## vapor-phase ligand metathesis of TaCl₅ with Ga(CH₃)₃ giving Ta(CH₃)Cl₄ and Ga(CH₃)₂Cl
transition-state theory with Eckart tunneling on PBE0-D3(BJ)//ωB97X-D3(BJ) results
remark: not checked against measurements; overstated, as the saddle lies below the reactants
log10 of the rate constant in cm³ molecule⁻¹ s⁻¹ (100 °C, high-pressure limit): -12.4
log10 of the rate constant in cm³ molecule⁻¹ s⁻¹ (200 °C, high-pressure limit): -12.8
log10 of the rate constant in cm³ molecule⁻¹ s⁻¹ (300 °C, high-pressure limit): -13.1
log10 of the rate constant in cm³ molecule⁻¹ s⁻¹ (400 °C, high-pressure limit): -13.3

## gaseous Zr(MeCp)(OMe), name: methoxo(methylcyclopentadienyl)zirconium
G0W0@ωB97X-D3(BJ)//ωB97X-D3(BJ) results
remark: not checked against measurements
binding energy of occupied level 7 (counted from the highest, with levels of like energy grouped): 12.7 eV
binding energy of occupied level 8 (counted from the highest, with levels of like energy grouped): 13.5 eV
binding energy of occupied level 9 (counted from the highest, with levels of like energy grouped): 14.5 eV
binding energy of occupied level 10 (counted from the highest, with levels of like energy grouped): 14.6 eV
binding energy of occupied level 11 (counted from the highest, with levels of like energy grouped): 14.9 eV
binding energy of occupied level 12 (counted from the highest, with levels of like energy grouped): 14.9 eV

## the reaction MoH2Cp2* + H* → MoH2(Cp)* + CpH* on Mo(111)
harmonic transition-state theory on rev-vdW-DF2 results
remark: this method missed its lab check on barriers; an adsorbate's ring lies on the surface, and has nearly left its metal; the saddle is only one stage's, and another may be higher; the barrier may be far too high, as the path may not begin at the reactant's lowest pose; DFT didn't follow the whole path
log10 of the forward rate constant in s⁻¹ (200 °C, per site at unit coverages): -6.2
log10 of the forward rate constant in s⁻¹ (300 °C, per site at unit coverages): -2.8
log10 of the forward rate constant in s⁻¹ (400 °C, per site at unit coverages): -0.5

## α-Al2O3 in R-3c, Hf on Al's site next to Mg on Al's site, in its lowest form at each charge
HSE06 results
remark: the supercell may bias an open shell's anisotropy; its two charges lie on unlike sites or axes; not checked against measurements
transition level above the valence band top at a hydrostatic volume change of -1.5% (0/-1): 7.283 eV
transition level above the valence band top at a hydrostatic volume change of +1.5% (0/-1): 7.186 eV
transition level above the valence band top at -2% biaxial strain in the (001) plane (0/-1): 7.462 eV
transition level above the valence band top at +2% biaxial strain in the (001) plane (0/-1): 6.787 eV
transition level above the valence band top at -1% strain under uniaxial stress along [100] in the most favourable orientation (0/-1): 7.265 eV
transition level above the valence band top at +1% strain under uniaxial stress along [100] in the most favourable orientation (0/-1): 7.161 eV

## the aqueous equilibrium [Ru(C2O4)(H2O)4] ⇌ [Ru(C2O4)(OH)(H2O)3]⁻ + H⁺, ligand, in any protonation state: oxalate
PBE0-D3(BJ)/SMD//B3LYP-D4 with no outer waters and a literature proton hydration energy results
remark: the same calculation in ωB97M-V/SMD missed its lab check; the method's mean absolute error on like measurements is 4.1 log units
pKa at 25 °C: 13.6

## W in Pm-3n, dissolved Be
r²SCAN results
remark: this method missed its lab check
equilibrium activation energy of diffusion as an interstitial, from its most stable site: 2.97 eV

## Hf₀.₅Zr₀.₅O₂ (Pca2₁) doped with Ce at 12.5% of the cation sublattice, (001) film under +2% biaxial strain, one quasirandom Hf₁₄Zr₁₄Ce₄O₆₄ supercell, lowest of the unconstrained polarization-reversal paths found, 32 f.u. reversed
GGA-PBEsol results
remark: not checked against measurements; the path passes a structure below both polar states
switching barrier: 11.4 meV per formula unit

## a-In-Zn-O (cation ratio In:Zn = 1:1), Zn atom (bonded to 4 O; 3.53 Å from the defect) at an O vacancy holding one H (charge +1; as H on metal; the missing O was bonded to 1 In and 2 Zn; nearest metals Zn at 1.8 Å, Zn at 1.9 Å, In at 2.4 Å, In at 3.4 Å and Zn at 3.5 Å)
LAK on r²SCAN geometries results
remark: such values missed their lab check; a learned potential made the glass
quadrupole coupling C_Q of ⁶⁷Zn: 11.8 MHz

## gas-phase reaction Ir(hfac)(CO)₂ + SiH₂Cl₂ → Ir(SiH₂Cl)(hfac)Cl(CO)₂, hfac: hexafluoroacetylacetonate
ωB97M-V//ωB97X-D3(BJ) results
Eckart tunneling factor at the highest transition state (100 °C): 1
Eckart tunneling factor at the highest transition state (200 °C): 1
Eckart tunneling factor at the highest transition state (300 °C): 1
Eckart tunneling factor at the highest transition state (400 °C): 1

## wurtzite gallium mononitride, zinc–boron complex (Zn_Ga–B_Ga), charge 0, spin 1/2, about C1 symmetry, nucleus: Zn with 4 N at 2.01 to 2.14 Å, part of the defect, 3.83 Å from the atom with the most spin
PBEsol on HSE06 geometries results
remark: the isotropic part lacks core polarization
isotropic ⁶⁷Zn hyperfine coupling a: -2.17 MHz
axial ⁶⁷Zn hyperfine coupling b (A∥ = a + 2b): 0.56 MHz

## the gas-phase abstraction Si(CH3)3(N(CH3)2) + Br → Si(CH3)3(N(CH2)(CH3)) + HBr
ωB97X-D3(BJ) results
C-H distance (reacting bond in the first reactant): 1.10 Å
C-H Mayer bond order (reacting bond in the first reactant): 0.96
Hirshfeld charge on the C at the reaction site in the first reactant: -0.07 e

## hafnium zirconate (HfZrO₄) in Pc, no. 7, sulfur substituting for oxygen, O site, CN = 2 Hf + 2 Zr, ⟨d⟩ = 2.19 Å, M = 0 μB (q = +6) and 1 μB (q = +5)
DD-r²SCAN + one-dimensional multiphonon theory with HSE06 coupling results
remark: it has rearranged away from the named sites; one charge is never the lowest (negative U); an unsure charge correction; the carrier moves to other atoms on the way, and a lower barrier may exist; a lower structure may be missing; other routes probably dominate; such values missed their lab check badly, and real capture can be far faster
direct multiphonon capture cross-section at 300 K (electron capture at charge +6): 3.4e-19 cm²